[r2SCAN meta-GGA] indium gallium zinc oxide (InGaZnO4) (space group #10), N atom occupying an O lattice site paired with a N atom occupying an O lattice site (N_O–N_O), with its cations ordered, in its lowest form at each charge (remark: the spin is unsure; the supercell may bias an open shell's anisotropy; not checked against measurements): strain derivative of the defect formation energy, dE_f/dε, for biaxial tension in the (001) plane, q = +2, E_F at the VBM = 13 meV/%, strain sensitivity of the charged-state formation energy at the VBM, q = +2, uniaxial tensile stress along [100], signed per unit tensile strain = -16 meV/%
[r2SCAN-D4//ωB97X-D3(BJ)] the gas-phase dissociative electron attachment e⁻ + BMeBr → BMe + Br⁻ (remark: not checked against measurements): thermodynamic threshold (T = 0 K) = 0.44 eV
[DFT-LDA] antiparallel bilayer of GaSe-type AlS on H-MoTe2 in AbA BaaB stacking, sites lettered from the bottom, anions in capitals, strained to a common lattice (remark: not checked against measurements): E_v vs. top-surface vacuum level = -5.157 eV, conduction band minimum relative to the top vacuum level = -4.441 eV
[HSE06 hybrid DFT] a Ga dangling bond (backed by three N) with added F near the interface of SiO2 on the polar faces of GaN, 0.6 Å into the GaN from interface 1, the Ga face, (0001), of GaN against SiO2 (remark: one site in one model; the site was built around H, so may be tight; a lower structure may be missing; an unsure charge correction; not checked against measurements): binding energy (positive if bound) relative to interstitial F 4.9 Å into the GaN (Fermi level at the VBM of GaN) = -0.12 eV
[RPBE on rescaled rev-vdW-DF2 geometries] substitutional Hf at the Mo site 2.4 Å below the Si-terminated Mo3Si(110) surface (remark: the same calculation in rev-vdW-DF2 missed its lab check on pure metals): ΔE_sub (Hf from Hf(s), Mo to Mo(s)) = 0.17 eV, segregation energy relative to the equivalent site 4.1 Å below the surface (negative if this site is favored) = 0.21 eV
[optB88-vdW//rev-vdW-DF2] cyclo[CH2CHCHCHCHCH] adsorbed on Rh(111) (remark: the same calculation in rev-vdW-DF2 missed its lab check): ΔE_form (ref. CH4(g) and H2(g)) = 4.14 eV
[rev-vdW-DF2//r2SCAN+rVV10] HF adsorbed on the bare (111) surface of Si in a (2×2) adatom plus rest-atom reconstruction, coverage 0.65 per nm², intact (remark: the same calculation in r2SCAN+rVV10 missed its lab check; at best metastable, as a reacted form is lower in r2SCAN+rVV10): E_slab+ads − E_slab − E_ads,free = -0.37 eV
[r2SCAN meta-GGA] F_O in the Ti3AlC(001)/m-HfO2(001)/Ti3AlC(001) stack, 2.7 Å from the electrode's outer plane at interface 1, at a site bonded to 2 Hf + 1 Ti, 7.5×10¹³ per cm² (remark: one site in one model; the defect moves or rebonds away from this site): defect-induced gain in Bader electrons of the electrode = 0.10, distance from the F atom to its nearest bonded neighbour, Hf = 2.07 Å, q_B(F), the net Bader charge = -0.84 e
[B2GP-PLYP-D3(BJ)//ωB97X-D3(BJ)] gas-phase dissociative electron attachment e⁻ + Co(EtCp)2 → Co(EtCp) + EtCp⁻ (remark: not checked against measurements): thermodynamic threshold (T = 0 K) = 2.10 eV
[r2SCAN+rVV10] α-cristobalite SiO2(101) with 2.4 OSiMe3 and 2.4 OH per nm², surface C atom (bonded to 3 H, and to O of the adsorbate; 0.2 Å below the adsorbate-free surface's top heavy atom) beside reacted O3 (turned into CH3O3 (with CH3 from the slab, on Si)), coverage 0.61 per nm² (remark: one of several forms of this termination; other products may be lower): internuclear distance of the carbon-hydrogen bond = 1.09 Å, length of the C-O bond to the adsorbed species = 1.43 Å
[r2SCAN meta-GGA] intermetallic NiAl (space group #221), substrate-free layer, 1.73 nm thick, parallel to the (111) plane, 21 atomic layers, both faces Al-terminated: N(E_F) = 0.418 states/(eV atom)
[PBEsol + Boltzmann transport with a constant relaxation time] zirconium copper phosphide (Zr4CuP) (space group #124), r2SCAN structure (remark: the same calculation in r2SCAN missed its lab check on Hall coefficients for a constant mean free path): weak-field ordinary Hall coefficient at 295 K with the magnetic field along the a axis = -0.572 ×10⁻¹⁰ m³/C, low-field ordinary R_H (295 K, H ∥ c) = 2.64 ×10⁻¹⁰ m³/C, ordinary Hall effect (OHE) coefficient averaged over orientations at 295 K (weak field, negative for electrons) = 0.497 ×10⁻¹⁰ m³/C